Computed values

crystal  symmetry  system  method  remark  result
Ga6Se3TeS2  -  2D sheet  DFT-PBEsol  -  ionisation energy 5.88 eV
In4CuAg  I422  (100) slab, slab thickness = 13.5 Å  DFT-PBEsol  doubtful  average DOS within approximately ±0.2 eV of the Fermi level 0.418 states/eV per atom
alpha-NaFeO2-type potassium bismuth disulfide  -  (11-20) slab, slab thickness = 8.3 Å  PBEsol+D3(BJ)  -  surface energy per unit area 0.71 J/m²
α-caesium chloride  Pm-3m  barium substitutional on cesium (Ba_Cs), 6.25% Ba doping  DFT-PBE  doubtful: the moment doesn't fit the electron count, so bands are partly filled on this k-mesh  total spin magnetic moment of the cell 0.780 μB; maximum site-projected spin moment 0.182 μB
CdMgAsCl  P3m1  (11-20) slab, slab thickness = 8.8 Å  DFT-PBEsol  -  surface energy per unit area 0.21 J/m²
Zn3Hg2S4Se  R3m  (11-20) slab, slab thickness = 7.9 Å  DFT-PBEsol  -  average nearest-neighbor distance 2.328 Å; film thickness measured between the outermost atomic centers 6.757 Å; shortest nearest-neighbor distance 2.233 Å
MnSe (manganese monoselenide)  R-3m  -  DFT-r2SCAN  -  maximum site-projected spin moment 4.360 μB
AlB2N2P  Cm  neutral aluminum monovacancy (V_Al), 36-atom supercell, referenced to the pure elements  MACE-MPA-0+D3(BJ) (machine-learned potential)  -  formation enthalpy 3.78 eV